Calculated properties

Within hybrid DFT (HSE06), F on O's site next to Hf on Al's site in alpha-Al2O3 (R-3c) (charge -1, spin 1/2, about C1 symmetry, nucleus: Al with 5 O at 1.89 to 2.05 Å, 3.05 Å from the atom with the most spin) (remark: the isotropic part lacks core polarization) is found to have a smallest-magnitude principal value of the ²⁷Al hyperfine tensor of -94.0 MHz, an intermediate-magnitude principal component of A(²⁷Al) of -97.2 MHz and a principal ²⁷Al hyperfine coupling of largest magnitude of -104 MHz.
Within hybrid DFT (HSE06), a vacant As site close to the coherent, pseudomorphic In$_{0.5}$Ga$_{0.5}$P/GaAs(001) interface (2.1 Å into the GaAs from interface 1, at a site bonded to 4 Ga) (remark: one site in one model; this method missed its lab check) is found to have a U_eff (q = +2) of -0.31 eV, a U_eff (q = +1) of 1.01 eV and a U_eff (q = 0) of -0.07 eV.
Within DFT (PBEsol), Nb diffusion along the [1$\bar{2}$10] symmetric tilt boundary with a (10$\bar{1}$2) boundary plane in hcp Ru (remark: the same calculation in r2SCAN missed its lab check) is found to have a Nb_Ru–V_Ru pair migration barrier along [1$\bar{2}$10] of 2.53 eV and a Nb_Ru–V_Ru pair migration barrier along [10$\bar{1}$$\bar{1}$] of 3.12 eV.
Beryllium diffusing interstitially in TiB$_{2}$ (P6/mmm) was studied in DFT (r2SCAN) (remark: not checked against measurements), where its E$_{m}$ in the (001) plane equals 0.57 eV, its activation energy for migration in three dimensions equals 1.36 eV, its true interstitial energy above the ground-state configuration on a host lattice site equals 0.22 eV and its migration barrier for purely interstitial diffusion, without occupying a host lattice site equals 0.35 eV.
Zirconium-site vanadium in baddeleyite (ZrO$_{2}$) (charge 0, spin 1/2, about C1 symmetry) was studied in hybrid DFT (HSE06), where its N↑ − N↓ summed over all O atoms equals -0.02 electrons, its N↑ − N↓ summed over all V atoms equals 1.00 electrons and its N↑ − N↓ summed over all Zr atoms equals 0.01 electrons.
Within HSE06 (relaxed in HSE06), interstitial O in amorphous In-Ga-Zn oxide (In:Ga:Zn = 3:2:1) (at a site where it rests at charge 0 as a peroxide ion, with O bonded to In at 2.11 Å, In at 2.34 Å, In at 2.56 Å, and O bonded to In at 2.17 Å, In at 2.26 Å, In at 2.31 Å) (remark: a learned potential made the glass; not checked against measurements, and a related check on crystals missed; one site in one model; a lower form exists; includes a lasting rearrangement of the glass) is found to have an effective Hubbard correlation energy U of the defect of -0.47 eV.
One Kr atom in amorphous Al2SiO5 (at one cell's lowest site, centred 2.47 Å from the nearest atom of the undisturbed glass, closest contact Kr to O 2.85 Å) was studied in r2SCAN+rVV10 (remark: not checked against measurements; a learned potential made the glass; bonds of the glass change; counted from a lower form of the glass), where its solution energy E$_{sol}$ (gas-phase reference, negative = bound) equals 1.01 eV and its change in zero-point energy on dissolution equals 0.02 eV.
Ga_1 on Zn(0001) was studied in RPBE (remark: the same calculation in r2SCAN+rVV10 missed its lab check on metal adatoms), where its adsorption energy relative to the free atom (negative = bound) equals -1.471 eV.